[DFT (r2SCAN)] diffusion of the interstitial H along the coincidence interface of NiAl(110) with Si-terminated 3C-SiC(111), matched at 10:14 surface cells, rotated by 10.9°, SiC strained by 1.4% and -0.6% (remark: this method missed its lab check; an idealized interface): defect formation energy at the boundary minus that of the same defect in bulk NiAl = -0.64 eV